Calculated properties

HSE run on HfZrO4 in Pban, no. 50 finished: theoretical energy band gap = 6.0 eV
r²SCAN run on Be2Ta3N4 in P63/mmc finished: mass density = 12.21 g/cm³, E_compound − E_competing phases = 237 meV atom⁻¹, cohesive energy (E_coh) = 6.66 eV per atom, electronic DOS g(EF) = 0.32 per eV per atom
RPBE run on beta-FeB, (210) face (remark: on (210), next to B and Fe) finished: DFT-RPBE N2 dissociation barrier starting from the gas-phase molecule = 1.79 eV, dissociation barrier of adsorbed N2 (RPBE) = 1.96 eV, N2 dissociation TS energy (RPBE) = 1.79 eV
r²SCAN run on TaCo in R-3m, no. 166, (10-11) face finished: E_surf = 3.0 J m-2
r²SCAN run on Hf2PtN in Cmcm, no. 63, (010) face finished: E_surf = 1.9 J m-2
GGA-PBEsol run on Ta8W6Mo2PtC8N7 in P-6m2, no. 187 finished: ΔEf = -0.7 eV per atom
r²SCAN+rVV10 run on RbKLiAlAs2 in C2/m, no. 12, (001) face finished: depth of the conduction band minimum below the vacuum level in semilocal DFT = -0.39 eV, semi-local DFT ionization potential (IP) = 1.82 eV
HSE run on Lu5Bi3S12 in Pm finished: theoretical smallest direct gap = 2.63 eV